Computed values

Crystal  Symmetry  Case  Theory  Remark  Ionization energy [eV]  measured
In₂Ga₄SeS₅  -  neutral V_S (site 1 of 5) in a sheet, calculated in a cell of 36 atoms  r2SCAN+D3(BJ)-ATM  doubtful  5.70  -
BaZnAsF(1 0 0) surface  P4/nmm, no. 129  6.3 Å thick layer  HSE06@PBE  -  3.89  -
wurtzite gallium arsenide(11-20) surface  -  12.2 Å thick layer  HSE06@PBE  -  5.36  GaAs (F-43m): ionisation energy 5.56 eV
HfSnO₄ (hafnium tin oxide)  Cmmm, no. 65  (1 0 0) facet, 6.8 Å thick layer  DFT-PBE  -  7.63  -
Y3Sc2InN6  -  (010) film, about 7 Å thick ({110} on the underlying tetragonal axes), with La for the outermost Y  AM05  -  1.55  -
MgZnO₂ (magnesium zinc oxide)  Pmc2₁, no. 26  (0 1 0) facet, 11.2 Å thick layer  DFT-PBEsol  -  5.18  -
carbon(1 1 1) surface  Fd-3m, no. 227  hydrogen-terminated film, 8.2 Å thick  PW91  -  3.77  -
boron phosphide  -  (110)-oriented film, film thickness ~10 Å  DFT-PBEsol  -  5.56  -